Computed values

Q: What does r2SCAN-D4//ωB97X-D3(BJ) give for the protonolysis reaction TaBr3I2(g) + HI(g) → TaBr2I3(g) + HBr(g) (remark: the same calculation in ωB97M-V missed its lab check on activation energies)?
A: The enthalpic barrier at 298 K from infinitely separated reactants along the singlet reaction path is 14.3 kJ mol⁻¹.

Q: What does PW6B95-D3(BJ)//ωB97X-D3(BJ) give for the gas-phase protolysis Rh(EtCp)(chd) + N2H4 → Rh(NH2NH)(chd) + EtCpH (EtCpH: 1-ethylcyclopentadiene, chd: 1,3-cyclohexadiene) (remark: the same calculation in ωB97M-V missed its lab check on activation energies)?
A: The enthalpic barrier at 298 K from infinitely separated reactants along the singlet reaction path is 162.4 kJ mol⁻¹.